Computed values

Compound  Symmetry  Method  Average Bader charge of La [e]  Average Bader charge of Cu [e]  Average Bader charge of Ga [e]
Cu4Ga7La3  C2/m  r2SCAN meta-GGA  1.42  -0.39  -0.38